Calculated properties

Compound & Case & Method & Remark & Result \\
\hline
CHCHCHCHC adsorbate on Ru(0001) & - & rev-vdW-DF2 & this method missed its lab check & formation energy with CH$_{4}$(g) and H$_{2}$(g) as reference states 3.59 eV \\
interstitial fluorine in amorphous InGaZnO$_{4}$ quenched at 3 K/ps & at a site where it rests at charge -1 as a fluoride ion, with F bonded to Zn at 2.06 Å, Zn at 2.08 Å, Fermi level at the conduction band minimum, against ½F2 & HISS & a learned potential made the glass; not checked against measurements; one site in one model & formation energy of the defect in the -1 charge state -3.44 eV \\